Computed values

With r²SCAN, we obtain for neutral V<sub>Ge</sub> (next to 8 Ni) in Ni<sub>6</sub>CoGe<sub>4</sub> (No. 156) (33-atom cell) an electronic DOS in a window of about ±0.4 eV centered on the Fermi energy of 0.620 states/eV per atom.

With optB88-vdW, we obtain for CrVB<sub>2</sub> (No. 38) an electronic DOS in a window of about ±0.4 eV centered on the Fermi energy of 0.547 states/eV per atom.

With HSEsol, we obtain for Pb<sub>2</sub>RuKO<sub>6</sub> (No. 14) an electronic DOS in a window of about ±0.4 eV centered on the Fermi energy of 0.141 states/eV per atom, a spin polarisation near the Fermi level of -29.89 % and a largest atomic spin magnetic moment of 1.453 μB.

With HSE06, we obtain for Ge<sub>Al</sub> in AlRu<sub>4</sub>Sc<sub>2</sub>Mg (No. 123) (1 in 4) an electronic DOS in a window of about ±0.4 eV centered on the Fermi energy of 0.670 states/eV per atom.

Calculations on neutral V<sub>Sc</sub> (next to 1 As and 5 Te) in Sc<sub>3</sub>AsTe<sub>3</sub> (No. 11) (28-atom cell) with vdW-DF2 yield an electronic DOS in a window of about ±0.4 eV centered on the Fermi energy of 0.371 states/eV per atom.

Calculations on Ga<sub>3</sub>Cu<sub>4</sub>PtY<sub>2</sub> (No. 115) with r²SCAN+SOC yield an electronic DOS in a window of about ±0.4 eV centered on the Fermi energy of 0.498 states/eV per atom.

Calculations on neutral V<sub>B</sub> in NbSc<sub>2</sub>B<sub>6</sub> (No. 191) (27-atom cell) with TPSS yield an electronic DOS in a window of about ±0.4 eV centered on the Fermi energy of 0.276 states/eV per atom.

Calculations on W<sub>Ta</sub> (8-fold site) in Al<sub>3</sub>Ta<sub>4</sub> (No. 191) (1 in 16) with mBEEF yield an electronic DOS in a window of about ±0.4 eV centered on the Fermi energy of 0.743 states/eV per atom.

Calculations on Na<sub>Zr</sub> in ZrTe (No. 187) (1 in 18) with r²SCAN+SOC yield an electronic DOS in a window of about ±0.4 eV centered on the Fermi energy of 0.389 states/eV per atom.

With r²SCAN, we obtain for In<sub>Bi</sub> in Bi<sub>2</sub>CuY<sub>6</sub> (No. 157) (1 in 6) (remark: doubtful: two programs disagree under PBEsol) an electronic DOS in a window of about ±0.4 eV centered on the Fermi energy of 0.690 states/eV per atom and a net spin magnetisation per cell of 14.62 μB.

Calculations on neutral V<sub>La</sub> (site 1 of 3) in La<sub>5</sub>As<sub>4</sub>Bi (No. 166) (40-atom cell) with vdW-DF2 yield an electronic DOS in a window of about ±0.4 eV centered on the Fermi energy of 0.460 states/eV per atom.

Calculations on K3ScTa2O9 (P-3m1) with M11-L yield an electronic DOS in a window of about ±0.4 eV centered on the Fermi energy of 0.579 states/eV per atom.